Simulation summary

r2SCAN on HSE06 geometries gives interstitial vanadium (V, which isn't a vacancy) in diamond cubic Si (Fd-3m) (charge +1, spin 2, about D2d symmetry, nucleus: V with 10 Si at 2.47 to 2.75 Å, part of the defect and with the most spin) (remark: transition-metal guests' couplings missed their lab check; the ground state is unsure; the orbital term is left out, and may be large) an isotropic ⁵¹V hyperfine coupling a of -9.30 MHz and an axial ⁵¹V hyperfine coupling b (A∥ = a + 2b) of -9.13 MHz.